First-principles data

AgBiPd2 (space group Fm-3m) / r2SCAN / 450 nm reflectance 51 % / 550 nm reflectance 43 % / 633 nm reflectance 38 % / 650 nm reflectance 38 %
AgCo2Sn4 (space group R-3m) / r2SCAN / formation energy per atom 0.09 eV atom⁻¹
C6H18F4GeP2 (space group P21/c) / r2SCAN+rVV10 / ⟨V_Bader⟩(Ge) 7.3 Å^3 / ⟨V_Bader⟩(C) 12.8 Å^3 / ⟨V_Bader⟩(P) 10.2 Å^3 / ⟨V_Bader⟩(H) 6.4 Å^3 / ⟨V_Bader⟩(F) 15.9 Å^3
Br6Pb2V (space group R-3) / r2SCAN+U+rVV10 / electron density-of-states effective mass 0.47 m_0 / NC (300 K) 8.1e+18 cm⁻³ / separation between the lowest conduction band and the next one of the same spin 0.86 eV / hole effective mass 7.6 m_0 / effective hole mass for density of states calculations 11 m_0 / hole effective density of states (Nv) at room temperature 8.7e+20 cm⁻³
ScZrIn2 (space group P4/mmm) / r2SCAN / magnitude of e²qQ/h at the Zr site 21.8 MHz / highest-frequency Zr NQR line 6.54 MHz / Vzz at the In nucleus -14.3 ×10²¹ V/m² / (Vxx − Vyy)/Vzz at the In site 0.00 / magnitude of e²qQ/h at the In site 267 MHz / highest-frequency In NQR line 44.5 MHz
Cl4RbU (space group C2/c) / r2SCAN+U shifted to the HSE06 gap / long-wavelength limit of the optical refractive index n∞ 2.43 / electronic contribution to the dielectric constant 5.90 / long-wavelength birefringence 1.660 / birefringence (λ = 589 nm) 0.982 / photon energy hν at the 1 per micron onset of direct absorption 0.89 eV / calculated energy difference ΔE (absorption onset minus band gap) 0.00 eV
Rb2KScBr6 (space group P21/c) / r2SCAN+rVV10 / average electron effective mass 8.80 m_0
CdFrHoSe3 (space group Cmcm) / r2SCAN+rVV10 / effective mass of electrons along the crystallographic c axis 0.24 m_0 / me*[100] 0.26 m_0 / electron effective mass along the b axis 0.29 m_0